| compound | symmetry | system | functional | remark | result |
|---|---|---|---|---|---|
| MgZr2C | #160 | - | HSEsol | - | near-Fermi-level density of states (DOS, window half-width ≈ 0.2 eV) 0.510 states/eV per atom; average vF 3.689 10⁵ m/s |
| Ag2ZnSnS4 | #82 | under an applied pressure of 2 GPa | PBEsol | - | lowest optical-branch frequency at the BZ center (negative for an imaginary mode) 25.26 1/cm |
| CaCdAsH | P63mc | +1.5% uniaxial strain along [11-20], other dimensions held | GAM | doubtful | static k value 24.9 |
| MgZrZn | P4/nmm | +2.4% biaxial strain in the (001) plane | HSE12s | - | atomic volume 19.9 Å³ per atom |
| Ta2WB2 | #127 | - | r2SCAN | - | ρ(300 K) 19.8 μΩ cm |
| MgHfIrAl | F-43m | on the lattice of MgHfIrGa | WC | - | calculated band-gap energy 0.00 eV |
| K2Ca2I5Br | #1 | - | r²SCAN+rVV10 | - | energy of mixing ΔE_mix (reference states: KCaBr3 and KCaI3, both in space group R-3) 3.361 meV atom⁻¹ |
| Sr2CaWO6 | #87 | - | PBEsol | - | formation enthalpy -2.89 eV atom⁻¹ |